{"formula": "O2 Pb1 Sr1", "sg": "P2_1/m", "case": "temperature: 300", "xc": "Boltzmann equation in the hybrid HSE06+D3", "average lattice thermal conductivity at room temperature from the Boltzmann transport equation (HSE06) [W m⁻¹ K⁻¹]": 4.54, "lattice contribution to the thermal conductivity at room temperature, minimized over direction (Boltzmann equation, HSE06 hybrid functional) [W m⁻¹ K⁻¹]": 1.42, "HSE06 Boltzmann-transport lattice thermal conductivity anisotropy (highest/lowest direction) at room temperature": 5.75, "average phonon linewidth as a percentage of frequency at room temperature from a BTE calculation at the HSE06 level [%]": 3.08, "κ_C/(κ_P + κ_C) at room temperature (phonon BTE, HSE06) [%]": 3.98}